Computed values

* NbRuRhAl (I-4m2): hybrid DFT (HSE06) lowest optical phonon frequency at Γ (imaginary shown as negative) 160.6 cm-1
* HfTiZnIn (P4mm): DFT (PBEsol) lowest optical phonon frequency at Γ (imaginary shown as negative) 91.76 cm-1, phonon-limited in-plane resistivity ρab at room temperature 25.19 μΩ cm, phonon resistivity ρph parallel to c at room temperature 91.45 μΩ cm, electron-phonon coupling constant λ 0.362, electronic mean free path ℓ at room temperature 4.417 nm